Simulation summary

r2SCAN gives tetragonal MgPd4Sb2 (magnesium palladium antimonide) (P4/mmm) a reflectance (450 nm) of 30 %, a reflectance (550 nm) of 26 %, a reflectance (633 nm) of 55 % and a reflectance (650 nm) of 61 %. r2SCAN gives hexagonal SrPtP (strontium platinum phosphide) (P-6m2) a reflectance (450 nm) of 45 %, a reflectance (550 nm) of 57 %, a reflectance (633 nm) of 59 % and a reflectance (650 nm) of 59 %. r2SCAN predicts that orthorhombic intermetallic Au2Zn3Ga (Pmc2_1) has a reflectance (450 nm) of 73 %, a reflectance (550 nm) of 76 %, a reflectance (633 nm) of 76 % and a reflectance (650 nm) of 77 %. r2SCAN gives V2Ru (I4/mmm) a reflectance (450 nm) of 62 %, a reflectance (550 nm) of 61 %, a reflectance (633 nm) of 59 % and a reflectance (650 nm) of 59 %.